Calculations on substitutional Ta on the Ga site (TaGa) in ordered Ga0.125Al0.875N (space group Cm, #8) (ordered alloy) with G0W0 from r²SCAN + r²SCAN relaxation energies (remark: spin-orbit coupling matters here, and is left out; less sure for a partly filled d or f shell; the host's gap may be too narrow; not converged with the cell's size; not checked against measurements) yield a (2+/+) charge transition level above the VBM of 3.59 eV.
Calculations on NH2 substituting for S in freestanding monolayer 2H-WS2 with rev-vdW-DF2 (remark: such values missed their lab check) yield a (+/0) charge transition level above the VBM of 1.00 eV, a (+/0) charge transition level below the CBM of 0.87 eV, a CTL (+1/0) w.r.t. vacuum of -4.93 eV, a (0/-) charge transition level above the VBM of 1.73 eV, a (0/-) charge transition level below the CBM of 0.14 eV and a CTL (0/-1) w.r.t. vacuum of -4.20 eV.